First-principles data

HSE06+D3 gives a neutral Se monovacancy in LuGeSe3 in P-31c, no. 163 a change of the net moment by a vacancy of 0.00 μB.